{"formula": "trigonal IrBaSiO6", "sg": "P312, no. 149", "case": "uniaxially strained by +2% along [11-20], zero transverse strain", "xc": "r2SCAN+rVV10", "total magnetic moment per atom [Bohr magnetons per atom]": 0.32}
{"formula": "monoclinic GaFe2B2", "sg": "P2/m, no. 10", "xc": "r²SCAN", "total magnetic moment per atom [Bohr magnetons per atom]": 0.61}
{"formula": "spinel nickel germanate", "case": "+2% (001) biaxial strain, out-of-plane dimension fixed", "xc": "r2SCAN+rVV10", "total magnetic moment per atom [Bohr magnetons per atom]": 0.57}
{"formula": "orthorhombic Sn3Co6V2Ti", "sg": "Immm, no. 71", "xc": "r²SCAN", "total magnetic moment per atom [Bohr magnetons per atom]": 0.67}
{"formula": "NbVMo2Se8", "sg": "Pmm2", "xc": "rVV10", "total magnetic moment per atom [Bohr magnetons per atom]": 0.05}
{"formula": "B19 AuTi martensite", "case": "+1.5% (001) biaxial strain, out-of-plane dimension fixed", "xc": "rVV10", "total magnetic moment per atom [Bohr magnetons per atom]": 0.46}
{"formula": "orthorhombic CuSiSO2", "sg": "Pmc2_1, no. 26", "case": "at 1 GPa", "xc": "r2SCAN+rVV10", "remark": "doubtful: the k-mesh, or the interpolation on it, may be too coarse", "total magnetic moment per atom [Bohr magnetons per atom]": 0.08}
{"formula": "orthorhombic TiVHf2N4", "sg": "Pmm2, no. 25", "case": "lattice fixed to that of Hf2ZrTiN4", "xc": "GGA-PBEsol", "total magnetic moment per atom [Bohr magnetons per atom]": 0.11}
{"formula": "γ′-trinickel aluminide", "sg": "Pm-3m, no. 221", "case": "+1% uniaxial strain parallel to [001]", "measured": "unstrained Ni3Al (L12, Pm-3m): saturation moment per atom = 0.0575 μB", "xc": "HSE", "total magnetic moment per atom [Bohr magnetons per atom]": 0.30}
{"formula": "RhCo2Al3", "sg": "P4/mmm", "xc": "PBEsol+SOC", "total magnetic moment per atom [Bohr magnetons per atom]": 0.04}
{"formula": "monoclinic CoC2N2S2", "sg": "C2/m, no. 12", "xc": "DFT-LDA", "total magnetic moment per atom [Bohr magnetons per atom]": 0.16}
{"formula": "tetragonal PtCo2Ni", "sg": "P4/mmm, no. 123", "xc": "HISS", "total magnetic moment per atom [Bohr magnetons per atom]": 1.39}